Simulation summary

DFT (LDA) gives manganese at the scandium position (MnSc) (next to 3 In, 3 Sb and 2 Sc) in Sc10In3Sb3 (P-62m) (sublattice concentration 1/20) a density of states within about 0.4 eV of the Fermi level of 0.898 states/eV per atom, a spin polarisation near the Fermi level of -0.91 %, a net spin moment of the cell of 2.719 μB and a largest spin moment on one atom of 3.194 μB. BEEF-vdW gives Ti3AuN2 (P63/mmc) a density of states within about 0.4 eV of the Fermi level of 0.603 states/eV per atom. r2SCAN+SOC gives Au3Cu (Pm-3m) a density of states within about 0.4 eV of the Fermi level of 0.295 states/eV per atom. DFT (r2SCAN) predicts that Sn substituting for Ti in B11 TiAu (P4/nmm) (1 in 16) has a density of states within about 0.4 eV of the Fermi level of 0.545 states/eV per atom.